DFT results

Within DFT-LDA, NiAs-type IrSn (at 3 GPa) is found to have a density of states within about 0.2 eV of the Fermi level of 0.381 states/eV per atom and a mean Fermi velocity of 7.970 10⁵ m/s.

the barium calcium tin antimonide BaCa$_3$Sn$_2$Sb$_4$ in C2 (at 1 GPa) was studied in HSE, where its density of states within about 0.2 eV of the Fermi level equals 0.264 states/eV per atom.

Within vdW-DF-C09, IrO2 in P42/mnm (+1.12% shear strain between [100] and [001]) is found to have a density of states within about 0.2 eV of the Fermi level of 0.470 states/eV per atom, an energy relative to the unstrained cell of 0.461 meV/atom and a shear stress of 1.241 GPa.

hexagonal WC in P$\bar{6}$m2 (+1.5% biaxial strain in the (11-20) plane) was studied in r2SCAN+SOC, where its density of states within about 0.2 eV of the Fermi level equals 0.123 states/eV per atom, its energy relative to the unstrained cell equals 13.30 meV/atom and its mean in-plane stress, positive in tension equals 13.36 GPa.

Within WC, NbRuCoPt in Pmmm (-1.5% biaxial strain in the (001) plane) is found to have a density of states within about 0.2 eV of the Fermi level of 0.647 states/eV per atom and a mean Fermi velocity of 4.153 10⁵ m/s.

Cd$_6$Si$_2$NF in Fm$\bar{3}$m (on the lattice of Ca6Si2NF) was studied in GGA-PBEsol, where its density of states within about 0.2 eV of the Fermi level equals 0.437 states/eV per atom.

Within SCAN+rVV10, Co$_3$NiCu$_2$ intermetallic in P4mm (+1% biaxial strain in the (001) plane) is found to have a density of states within about 0.2 eV of the Fermi level of 0.630 states/eV per atom, a spin polarisation near the Fermi level of -56.03 % and a largest spin moment on one atom of 1.898 μB.

Within PBEsol+SOC, Hf2FeCd in P4/mmm (on the lattice of Hf2FeIn) is found to have a density of states within about 0.2 eV of the Fermi level of 1.009 states/eV per atom.

Within r²SCAN, Cu$_2$BiSbS$_2$H$_4$ in Amm2 is found to have a density of states within about 0.2 eV of the Fermi level of 0.052 states/eV per atom.

ScNi$_5$ intermetallic in P6/mmm (+2.25% shear strain between [1-100] and [11-20]) was studied in DFT-LDA, where its density of states within about 0.2 eV of the Fermi level equals 0.998 states/eV per atom, its spin polarisation near the Fermi level equals -23.96 % and its largest spin moment on one atom equals 0.347 μB.

Ti$_4$PbC$_2$Se in P$\bar{6}$m2 was studied in TM, where its density of states within about 0.2 eV of the Fermi level equals 0.465 states/eV per atom.

Mo$_2$IrAg$_2$Pt$_3$ intermetallic in Pmm2 was studied in optB86b-vdW, where its density of states within about 0.2 eV of the Fermi level equals 0.960 states/eV per atom.

Within optB88-vdW, ScZrP2 in R-3m (+2.4% uniaxial strain along [0001], other dimensions held) is found to have a density of states within about 0.2 eV of the Fermi level of 0.414 states/eV per atom and a mean Fermi velocity of 5.808 10⁵ m/s.

Within HISS, Hf$_2$FeCu$_3$Al$_2$ intermetallic in P3m1 is found to have a density of states within about 0.2 eV of the Fermi level of 0.631 states/eV per atom.

the potassium gold fluoride KAuF$_4$ in P4/mmm was studied in optB88-vdW, where its density of states within about 0.2 eV of the Fermi level equals 0.162 states/eV per atom.

Within r2SCAN+rVV10, Mg2Zn2S3Te in Pmmm is found to have a density of states within about 0.2 eV of the Fermi level of 0.089 states/eV per atom.

Within r²SCAN, Fe$_3$Co intermetallic in Immm is found to have a density of states within about 0.2 eV of the Fermi level of 0.368 states/eV per atom, a mean Fermi velocity of 5.265 10⁵ m/s, a spin polarisation near the Fermi level of -32.70 % and a largest spin moment on one atom of 2.842 μB.

Within GGA-PBEsol, U2Pt2Sn in P4/mbm is found to have a density of states within about 0.2 eV of the Fermi level of 2.704 states/eV per atom, a spin polarisation near the Fermi level of 74.90 % and a largest spin moment on one atom of 1.625 μB.

Within SCAN, Nb$_3$WC$_2$N$_2$ in P3m1 is found to have a density of states within about 0.2 eV of the Fermi level of 0.216 states/eV per atom.

Within MS0, Cd$_2$GeSiAs$_4$ in I$\bar{4}$2m is found to have a density of states within about 0.2 eV of the Fermi level of 0.126 states/eV per atom.

Within GGA-PBEsol, V$_3$In intermetallic in P4/mmm (on the lattice of Nb3In) is found to have a density of states within about 0.2 eV of the Fermi level of 1.294 states/eV per atom, a mean Fermi velocity of 1.705 10⁵ m/s, a shear modulus (Hill average) of 32.72 GPa, a Young's modulus (Hill average) of 76.74 GPa, an elastic constant C11 of 77.24 GPa and an elastic constant C12 of 8.86 GPa.

Within GGA-PBEsol, D019 Ti3Sn in P63/mmc (+2% biaxial strain in the (0001) plane) (remark: doubtful: the average over energy may be far from the value at the Fermi level itself, and can even change the other way) is found to have a density of states within about 0.2 eV of the Fermi level of 1.126 states/eV per atom.

Within GGA-PBEsol, SrPdIn intermetallic in P$\bar{6}$2m (remark: doubtful) is found to have a density of states within about 0.2 eV of the Fermi level of 0.534 states/eV per atom.

Ta$_3$Ti$_2$W$_3$ intermetallic in Immm (+1.6% uniaxial strain along [001], other dimensions held) was studied in r2SCAN+SOC, where its density of states within about 0.2 eV of the Fermi level equals 0.975 states/eV per atom.

the cadmium tin zinc oxide Cd$_2$SnZnO$_4$ in P2/m (at 16 GPa) was studied in SOGGA, where its density of states within about 0.2 eV of the Fermi level equals 0.116 states/eV per atom.

NiIrCu$_6$ intermetallic in P4/mmm was studied in HSE, where its density of states within about 0.2 eV of the Fermi level equals 0.396 states/eV per atom.

Within DFT-LDA, the barium silver arsenide BaAg$_2$As$_2$ in I4/mmm (at 2 GPa) is found to have a density of states within about 0.2 eV of the Fermi level of 0.390 states/eV per atom.

Within SOGGA, Co$_3$Ag$_2$Cu$_2$ intermetallic in C2/m is found to have a density of states within about 0.2 eV of the Fermi level of 0.780 states/eV per atom, a spin polarisation near the Fermi level of -57.80 % and a largest spin moment on one atom of 1.630 μB.

GaAlNBi in Pmn2$_1$ was studied in HSE, where its density of states within about 0.2 eV of the Fermi level equals 0.253 states/eV per atom.

NbW$_7$ intermetallic in P4/mmm (at 8 GPa) was studied in HISS+SOC, where its density of states within about 0.2 eV of the Fermi level equals 0.225 states/eV per atom.

Within GGA-PBEsol, Mn$_3$CuAl$_4$ intermetallic in Pmmm (+2.4% biaxial strain in the (001) plane) is found to have a density of states within about 0.2 eV of the Fermi level of 0.881 states/eV per atom, a spin polarisation near the Fermi level of -45.34 %, a largest spin moment on one atom of 1.928 μB, an energy relative to the unstrained cell of 13.99 meV/atom and a mean in-plane stress, positive in tension of 7.092 GPa.

Within r²SCAN, Fe$_5$PtCoNi$_3$ intermetallic in P4mm (+1.6% biaxial strain in the (001) plane, other dimensions held) is found to have a density of states within about 0.2 eV of the Fermi level of 0.656 states/eV per atom, a spin polarisation near the Fermi level of -62.72 % and a largest spin moment on one atom of 3.221 μB.